First-principles data

DFT-r2SCAN run on CaGa3 (No. 221) finished: width of the hyperbolic range of photon energy = 0.00 eV, chroma C* = 1, lightness L* = 93, redness a* = 0.00, yellowness b* = 0.00, least plasma energy over polarisations = 7.71 eV
r2SCAN+rVV10 run on Hg3Ge (No. 166) finished: width of the hyperbolic range of photon energy = 0.00 eV, chroma C* = 2, lightness L* = 89, redness a* = 0.00, yellowness b* = 2, least plasma energy over polarisations = 5.61 eV
DFT-r2SCAN run on Li5Sn2 (No. 166) finished: width of the hyperbolic range of photon energy = 0.00 eV, chroma C* = 6, lightness L* = 68, redness a* = -2, yellowness b* = -6, least plasma energy over polarisations = 3.87 eV
DFT-r2SCAN run on Au2SbP2 (No. 12) finished: width of the hyperbolic range of photon energy = 0.00 eV, chroma C* = 3, lightness L* = 76, redness a* = 3, yellowness b* = 2, share of sunlight that a flat surface absorbs = 49 %
DFT-r2SCAN run on TlBi (No. 221) finished: width of the hyperbolic range of photon energy = 0.00 eV, chroma C* = 8, lightness L* = 87, redness a* = -7, yellowness b* = 5, least plasma energy over polarisations = 8.36 eV
DFT-r2SCAN run on Ta2Se3 (No. 11) finished: width of the hyperbolic range of photon energy = 0.00 eV, chroma C* = 1, lightness L* = 67, redness a* = -1, yellowness b* = 0.00, least plasma energy over polarisations = 1.41 eV
DFT-r2SCAN run on Rb2Bi2O5 (Pbam) finished: width of the hyperbolic range of photon energy = 0.40 eV, chroma C* = 6, lightness L* = 42, redness a* = 5, yellowness b* = 2, least plasma energy over polarisations = 1.47 eV
DFT-r2SCAN run on Ru2NbAl (No. 225) finished: width of the hyperbolic range of photon energy = 0.00 eV, chroma C* = 3, lightness L* = 79, redness a* = -1, yellowness b* = -3, share of sunlight that a flat surface absorbs = 46 %
DFT-r2SCAN run on Au2Ga2Sn (No. 139) finished: width of the hyperbolic range of photon energy = 0.00 eV, chroma C* = 3, lightness L* = 89, redness a* = 3, yellowness b* = 0.00, least plasma energy over polarisations = 6.19 eV
r2SCAN+rVV10 run on InSb3Te2 (P-3m1) finished: width of the hyperbolic range of photon energy = 0.00 eV, chroma C* = 2, lightness L* = 93, redness a* = -1, yellowness b* = -1, least plasma energy over polarisations = 3.44 eV
r2SCAN+rVV10 run on ThB2C (No. 166) finished: width of the hyperbolic range of photon energy = 0.00 eV, chroma C* = 3, lightness L* = 75, redness a* = -2, yellowness b* = 3, least plasma energy over polarisations = 3.51 eV
DFT-r2SCAN run on MgRh4Ir4 (No. 139) finished: width of the hyperbolic range of photon energy = 0.00 eV, chroma C* = 2, lightness L* = 88, redness a* = 1, yellowness b* = 2, least plasma energy over polarisations = 3.23 eV
r2SCAN+rVV10 run on Sr2PtAgP2 (No. 51) finished: width of the hyperbolic range of photon energy = 0.42 eV, chroma C* = 7, lightness L* = 70, redness a* = 1, yellowness b* = 7, least plasma energy over polarisations = 0.54 eV
DFT-r2SCAN run on LiCdGa (No. 63) finished: width of the hyperbolic range of photon energy = 0.00 eV, chroma C* = 6, lightness L* = 83, redness a* = 6, yellowness b* = 2, least plasma energy over polarisations = 6.95 eV
r2SCAN+rVV10 run on SrIn3 (No. 140) finished: width of the hyperbolic range of photon energy = 0.00 eV, chroma C* = 1, lightness L* = 91, redness a* = 0.00, yellowness b* = 1, least plasma energy over polarisations = 5.08 eV
r2SCAN+rVV10 run on 2H-NbSe2 (P63/mmc) finished: width of the hyperbolic range of photon energy = 0.00 eV, chroma C* = 6, lightness L* = 66, redness a* = -1, yellowness b* = -6, least plasma energy over polarisations = 1.42 eV
DFT-r2SCAN run on SrPtIn4 (No. 63) finished: width of the hyperbolic range of photon energy = 0.00 eV, chroma C* = 4, lightness L* = 85, redness a* = 1, yellowness b* = 4, least plasma energy over polarisations = 3.88 eV
r2SCAN+rVV10 run on Sr2Bi3Sb3 (No. 99) finished: width of the hyperbolic range of photon energy = 0.00 eV, chroma C* = 4, lightness L* = 90, redness a* = 1, yellowness b* = 4, least plasma energy over polarisations = 6.44 eV
DFT-r2SCAN run on In2SbTe (No. 166) finished: width of the hyperbolic range of photon energy = 0.00 eV, chroma C* = 7, lightness L* = 84, redness a* = -6, yellowness b* = 3, least plasma energy over polarisations = 5.31 eV
DFT-r2SCAN run on Li2AgBi (Fm-3m) finished: width of the hyperbolic range of photon energy = 0.00 eV, chroma C* = 11, lightness L* = 82, redness a* = -7, yellowness b* = -8, least plasma energy over polarisations = 4.60 eV
DFT-r2SCAN run on Na3TiPt2 (No. 123) finished: width of the hyperbolic range of photon energy = 0.00 eV, chroma C* = 8, lightness L* = 78, redness a* = -2, yellowness b* = 7, least plasma energy over polarisations = 3.59 eV
DFT-r2SCAN run on Mg3Pt3SnGe2 (No. 119) finished: width of the hyperbolic range of photon energy = 0.00 eV, chroma C* = 35, lightness L* = 90, redness a* = -6, yellowness b* = 34, least plasma energy over polarisations = 6.02 eV
r2SCAN+rVV10 run on SrZnGe (No. 194) finished: width of the hyperbolic range of photon energy = 0.00 eV, chroma C* = 11, lightness L* = 78, redness a* = -3, yellowness b* = 11, share of sunlight that a flat surface absorbs = 53 %
DFT-r2SCAN run on YRh4Al6 (No. 187) finished: width of the hyperbolic range of photon energy = 0.00 eV, chroma C* = 6, lightness L* = 80, redness a* = 0.00, yellowness b* = 6, least plasma energy over polarisations = 2.96 eV
DFT-r2SCAN run on Mg6Pd (No. 139) finished: width of the hyperbolic range of photon energy = 0.00 eV, chroma C* = 2, lightness L* = 95, redness a* = -1, yellowness b* = 2, least plasma energy over polarisations = 6.89 eV
DFT-r2SCAN run on CoSbTe (No. 31) finished: width of the hyperbolic range of photon energy = 0.07 eV, chroma C* = 1, lightness L* = 77, redness a* = 0.00, yellowness b* = -1, least plasma energy over polarisations = 1.43 eV
r2SCAN+rVV10 run on HfTe5 (No. 63) finished: width of the hyperbolic range of photon energy = 0.00 eV, chroma C* = 9, lightness L* = 71, redness a* = 4, yellowness b* = 9, share of sunlight that a flat surface absorbs = 53 %
r2SCAN+rVV10 run on ScThS3 (Cmcm) finished: width of the hyperbolic range of photon energy = 0.12 eV, chroma C* = 12, lightness L* = 47, redness a* = 1, yellowness b* = -12, least plasma energy over polarisations = 1.50 eV
r2SCAN+rVV10 run on Cu2Te2I (Immm) finished: width of the hyperbolic range of photon energy = 1.75 eV, chroma C* = 17, lightness L* = 70, redness a* = -6, yellowness b* = 16, least plasma energy over polarisations = 0.71 eV
r2SCAN+rVV10 run on Li2Bi (Cmcm) finished: width of the hyperbolic range of photon energy = 2.18 eV, chroma C* = 13, lightness L* = 75, redness a* = -1, yellowness b* = 13, least plasma energy over polarisations = 0.46 eV
DFT-r2SCAN run on half-Heusler YPtBi finished: width of the hyperbolic range of photon energy = 0.00 eV, chroma C* = 3, lightness L* = 76, redness a* = 0.00, yellowness b* = -3, share of sunlight that a flat surface absorbs = 54 %
DFT-r2SCAN run on VWP2 (No. 194) finished: width of the hyperbolic range of photon energy = 0.00 eV, chroma C* = 6, lightness L* = 74, redness a* = 0.00, yellowness b* = 6, least plasma energy over polarisations = 3.70 eV